Calculated properties

With r2SCAN meta-GGA, we obtain for hexagonal Eu2IrGa3 [P63/mmc, #194] an rms vibrational amplitude of europium in the c direction at 298 K of 0.087 angstrom, a u_rms,⊥c(Eu, 298 K) of 0.091 angstrom, an rms vibrational amplitude of iridium in the c direction at 298 K of 0.063 angstrom, a u_rms,⊥c(Ir, 298 K) of 0.084 angstrom, an rms vibrational amplitude of gallium in the c direction at 298 K of 0.079 angstrom and a u_rms,⊥c(Ga, 298 K) of 0.091 angstrom. With r2SCAN+U, we obtain for Ag3CrF7 [Cm] a F rms displacement from equilibrium along a, ⟨u_a²⟩^(1/2), at 298 K of 0.142 angstrom, a F rms displacement from equilibrium along b, ⟨u_b²⟩^(1/2), at 298 K of 0.152 angstrom and an rms vibrational amplitude of fluorine in the c direction at 298 K of 0.164 angstrom. With r2SCAN meta-GGA, we obtain for hexagonal Hf5Si3 [P63/mcm, #193] an rms vibrational amplitude of hafnium in the c direction at 298 K of 0.064 angstrom, a u_rms,⊥c(Hf, 298 K) of 0.060 angstrom, an rms vibrational amplitude of silicon in the c direction at 298 K of 0.080 angstrom and a u_rms,⊥c(Si, 298 K) of 0.062 angstrom. Calculations on AgZn2GaTe4 [I-42m] with r2SCAN+rVV10 yield an rms vibrational amplitude of silver in the c direction at 298 K of 0.153 angstrom, a u_rms,⊥c(Ag, 298 K) of 0.151 angstrom, an rms vibrational amplitude of zinc in the c direction at 298 K of 0.131 angstrom, a u_rms,⊥c(Zn, 298 K) of 0.130 angstrom, an rms vibrational amplitude of gallium in the c direction at 298 K of 0.109 angstrom and a u_rms,⊥c(Ga, 298 K) of 0.116 angstrom. With r2SCAN meta-GGA, we obtain for Sr3CdIrO6 [R-3c] an rms vibrational amplitude of oxygen in the c direction at 298 K of 0.083 angstrom and a u_rms,⊥c(O, 298 K) of 0.086 angstrom. Calculations on tetragonal Hg3BeS4 [I-42m, #121] with r2SCAN meta-GGA yield an rms vibrational amplitude of mercury in the c direction at 298 K of 0.166 angstrom, a u_rms,⊥c(Hg, 298 K) of 0.167 angstrom, an rms vibrational amplitude of beryllium in the c direction at 298 K of 0.109 angstrom, a u_rms,⊥c(Be, 298 K) of 0.110 angstrom, an rms vibrational amplitude of sulfur in the c direction at 298 K of 0.113 angstrom and a u_rms,⊥c(S, 298 K) of 0.113 angstrom. Calculations on C4H4CoN2O6V2 [C2/c] with r2SCAN+rVV10 yield a Co rms displacement from equilibrium along a, ⟨u_a²⟩^(1/2), at 298 K of 0.089 angstrom, a Co rms displacement from equilibrium along b, ⟨u_b²⟩^(1/2), at 298 K of 0.090 angstrom, an rms vibrational amplitude of cobalt in the c direction at 298 K of 0.087 angstrom, a V rms displacement from equilibrium along a, ⟨u_a²⟩^(1/2), at 298 K of 0.071 angstrom, a V rms displacement from equilibrium along b, ⟨u_b²⟩^(1/2), at 298 K of 0.086 angstrom and an rms vibrational amplitude of vanadium in the c direction at 298 K of 0.071 angstrom. With r2SCAN+rVV10, we obtain for Al2SnTe [I-42d] an rms vibrational amplitude of aluminum in the c direction at 298 K of 0.118 angstrom, a u_rms,⊥c(Al, 298 K) of 0.118 angstrom, an rms vibrational amplitude of tin in the c direction at 298 K of 0.112 angstrom, a u_rms,⊥c(Sn, 298 K) of 0.112 angstrom, an rms vibrational amplitude of tellurium in the c direction at 298 K of 0.105 angstrom and a u_rms,⊥c(Te, 298 K) of 0.106 angstrom. Calculations on MgBr2 [P-3m1] with r2SCAN+rVV10 yield an rms vibrational amplitude of magnesium in the c direction at 298 K of 0.154 angstrom, a u_rms,⊥c(Mg, 298 K) of 0.116 angstrom, an rms vibrational amplitude of bromine in the c direction at 298 K of 0.131 angstrom and a u_rms,⊥c(Br, 298 K) of 0.119 angstrom. With r2SCAN meta-GGA, we obtain for rhombohedral BaRh(BO3)2 [R-3, #148] an rms vibrational amplitude of barium in the c direction at 298 K of 0.085 angstrom, a u_rms,⊥c(Ba, 298 K) of 0.097 angstrom, an rms vibrational amplitude of rhodium in the c direction at 298 K of 0.079 angstrom, a u_rms,⊥c(Rh, 298 K) of 0.056 angstrom, an rms vibrational amplitude of boron in the c direction at 298 K of 0.088 angstrom and a u_rms,⊥c(B, 298 K) of 0.072 angstrom. Calculations on rhombohedral cadmium phosphite [R-3, #148] with r2SCAN meta-GGA yield an rms vibrational amplitude of oxygen in the c direction at 298 K of 0.113 angstrom and a u_rms,⊥c(O, 298 K) of 0.114 angstrom. With r2SCAN meta-GGA, we obtain for monoclinic ordered In1.75Ga0.25O3 [C2/c, #15] an In rms displacement from equilibrium along a, ⟨u_a²⟩^(1/2), at 298 K of 0.064 angstrom, an In rms displacement from equilibrium along b, ⟨u_b²⟩^(1/2), at 298 K of 0.064 angstrom, an rms vibrational amplitude of indium in the c direction at 298 K of 0.064 angstrom, a Ga rms displacement from equilibrium along a, ⟨u_a²⟩^(1/2), at 298 K of 0.063 angstrom, a Ga rms displacement from equilibrium along b, ⟨u_b²⟩^(1/2), at 298 K of 0.066 angstrom and an rms vibrational amplitude of gallium in the c direction at 298 K of 0.065 angstrom. With r2SCAN meta-GGA, we obtain for monoclinic SrZrGeO5 [C2/c, #15] a Sr rms displacement from equilibrium along a, ⟨u_a²⟩^(1/2), at 298 K of 0.120 angstrom, a Sr rms displacement from equilibrium along b, ⟨u_b²⟩^(1/2), at 298 K of 0.071 angstrom, an rms vibrational amplitude of strontium in the c direction at 298 K of 0.180 angstrom, a Zr rms displacement from equilibrium along a, ⟨u_a²⟩^(1/2), at 298 K of 0.070 angstrom, a Zr rms displacement from equilibrium along b, ⟨u_b²⟩^(1/2), at 298 K of 0.072 angstrom and an rms vibrational amplitude of zirconium in the c direction at 298 K of 0.065 angstrom. Calculations on monoclinic SrFeF5 [C2/c, #15] with r2SCAN+U yield a Sr rms displacement from equilibrium along a, ⟨u_a²⟩^(1/2), at 298 K of 0.092 angstrom, a Sr rms displacement from equilibrium along b, ⟨u_b²⟩^(1/2), at 298 K of 0.094 angstrom, an rms vibrational amplitude of strontium in the c direction at 298 K of 0.094 angstrom, a Fe rms displacement from equilibrium along a, ⟨u_a²⟩^(1/2), at 298 K of 0.088 angstrom, a Fe rms displacement from equilibrium along b, ⟨u_b²⟩^(1/2), at 298 K of 0.086 angstrom and an rms vibrational amplitude of iron in the c direction at 298 K of 0.086 angstrom. Calculations on monoclinic BaCaFeN2 [C2/m, #12] with r2SCAN meta-GGA yield a Fe rms displacement from equilibrium along a, ⟨u_a²⟩^(1/2), at 298 K of 0.078 angstrom, a Fe rms displacement from equilibrium along b, ⟨u_b²⟩^(1/2), at 298 K of 0.094 angstrom, an rms vibrational amplitude of iron in the c direction at 298 K of 0.093 angstrom, a N rms displacement from equilibrium along a, ⟨u_a²⟩^(1/2), at 298 K of 0.090 angstrom, a N rms displacement from equilibrium along b, ⟨u_b²⟩^(1/2), at 298 K of 0.109 angstrom and an rms vibrational amplitude of nitrogen in the c direction at 298 K of 0.102 angstrom. Calculations on triclinic NiV2Te2O10 [P-1, #2] with r2SCAN+U yield a Te rms displacement from equilibrium along a, ⟨u_a²⟩^(1/2), at 298 K of 0.073 angstrom, a Te rms displacement from equilibrium along b, ⟨u_b²⟩^(1/2), at 298 K of 0.070 angstrom, an rms vibrational amplitude of tellurium in the c direction at 298 K of 0.073 angstrom, an O rms displacement from equilibrium along a, ⟨u_a²⟩^(1/2), at 298 K of 0.090 angstrom, an O rms displacement from equilibrium along b, ⟨u_b²⟩^(1/2), at 298 K of 0.083 angstrom and an rms vibrational amplitude of oxygen in the c direction at 298 K of 0.086 angstrom. Calculations on tetragonal Sr4Bi2O [I4mm, #107] with r2SCAN+rVV10 yield an rms vibrational amplitude of strontium in the c direction at 298 K of 0.125 angstrom, a u_rms,⊥c(Sr, 298 K) of 0.105 angstrom, an rms vibrational amplitude of bismuth in the c direction at 298 K of 0.099 angstrom, a u_rms,⊥c(Bi, 298 K) of 0.104 angstrom, an rms vibrational amplitude of oxygen in the c direction at 298 K of 0.249 angstrom and a u_rms,⊥c(O, 298 K) of 0.087 angstrom. Calculations on orthorhombic K2NaAlAs2 [Ibam, #72] with r2SCAN+rVV10 yield an Al rms displacement from equilibrium along a, ⟨u_a²⟩^(1/2), at 298 K of 0.103 angstrom, an Al rms displacement from equilibrium along b, ⟨u_b²⟩^(1/2), at 298 K of 0.107 angstrom, an rms vibrational amplitude of aluminum in the c direction at 298 K of 0.098 angstrom, an As rms displacement from equilibrium along a, ⟨u_a²⟩^(1/2), at 298 K of 0.108 angstrom, an As rms displacement from equilibrium along b, ⟨u_b²⟩^(1/2), at 298 K of 0.114 angstrom and an rms vibrational amplitude of arsenic in the c direction at 298 K of 0.099 angstrom. With r2SCAN meta-GGA, we obtain for EuCuO2 [R-3m] an rms vibrational amplitude of europium in the c direction at 298 K of 0.107 angstrom, a u_rms,⊥c(Eu, 298 K) of 0.073 angstrom, an rms vibrational amplitude of copper in the c direction at 298 K of 0.084 angstrom, a u_rms,⊥c(Cu, 298 K) of 0.134 angstrom, an rms vibrational amplitude of oxygen in the c direction at 298 K of 0.089 angstrom and a u_rms,⊥c(O, 298 K) of 0.098 angstrom. Calculations on rhombohedral sodium gallate [R-3m, #166] with r2SCAN meta-GGA yield an rms vibrational amplitude of sodium in the c direction at 298 K of 0.082 angstrom, a u_rms,⊥c(Na, 298 K) of 0.089 angstrom, an rms vibrational amplitude of gallium in the c direction at 298 K of 0.067 angstrom, a u_rms,⊥c(Ga, 298 K) of 0.057 angstrom, an rms vibrational amplitude of oxygen in the c direction at 298 K of 0.069 angstrom and a u_rms,⊥c(O, 298 K) of 0.067 angstrom. Calculations on orthorhombic ordered Sr0.5Ca1.5Si [Pmc21, #26] with r2SCAN meta-GGA yield a Si rms displacement from equilibrium along a, ⟨u_a²⟩^(1/2), at 298 K of 0.105 angstrom, a Si rms displacement from equilibrium along b, ⟨u_b²⟩^(1/2), at 298 K of 0.104 angstrom and an rms vibrational amplitude of silicon in the c direction at 298 K of 0.110 angstrom. With r2SCAN+U, we obtain for orthorhombic SrMn3(PO4)3 [Imma, #74] a Sr rms displacement from equilibrium along a, ⟨u_a²⟩^(1/2), at 298 K of 0.094 angstrom, a Sr rms displacement from equilibrium along b, ⟨u_b²⟩^(1/2), at 298 K of 0.100 angstrom, an rms vibrational amplitude of strontium in the c direction at 298 K of 0.080 angstrom, a Mn rms displacement from equilibrium along a, ⟨u_a²⟩^(1/2), at 298 K of 0.080 angstrom, a Mn rms displacement from equilibrium along b, ⟨u_b²⟩^(1/2), at 298 K of 0.074 angstrom and an rms vibrational amplitude of manganese in the c direction at 298 K of 0.082 angstrom. With r2SCAN meta-GGA, we obtain for monoclinic lanthanum oxysulfate [C2/c, #15] an O rms displacement from equilibrium along a, ⟨u_a²⟩^(1/2), at 298 K of 0.106 angstrom, an O rms displacement from equilibrium along b, ⟨u_b²⟩^(1/2), at 298 K of 0.104 angstrom and an rms vibrational amplitude of oxygen in the c direction at 298 K of 0.099 angstrom. Calculations on monoclinic Ca4GeN4 [P21/c, #14] with r2SCAN meta-GGA yield a Ca rms displacement from equilibrium along a, ⟨u_a²⟩^(1/2), at 298 K of 0.087 angstrom, a Ca rms displacement from equilibrium along b, ⟨u_b²⟩^(1/2), at 298 K of 0.080 angstrom, an rms vibrational amplitude of calcium in the c direction at 298 K of 0.084 angstrom, a Ge rms displacement from equilibrium along a, ⟨u_a²⟩^(1/2), at 298 K of 0.062 angstrom, a Ge rms displacement from equilibrium along b, ⟨u_b²⟩^(1/2), at 298 K of 0.065 angstrom and an rms vibrational amplitude of germanium in the c direction at 298 K of 0.066 angstrom.